DFT results

At the LDA level, Si replacing P (site 5 of 7) in Al5Ga2P7 [R3m, rhombohedral] (site fraction 1/21) (remark: doubtful: it includes the strain energy of another functional's geometry) shows a substitutional energy of 2.64 eV.
At the MACE-MPA-0 (machine-learned potential) level, Co replacing Zr in ZrTe5 [Cmcm, orthorhombic] (site fraction 1/6) (remark: doubtful: it includes the strain energy of another functional's geometry) shows a substitutional energy of 4.18 eV.